Simulation summary

We ran HISS on P on Si's site near the interface of SiO2 on the polar faces of 4H-SiC (2.3 Å into the amorphous SiO2 from interface 2, the C face, (000-1), of 4H-SiC against SiO2, at a site bonded to 1 C + 3 O) (remark: one site in one model; its depth differs with its charge; the same calculation in HSE06 missed its lab check) and found that its effective correlation energy U (charge 0) is -1.84 eV.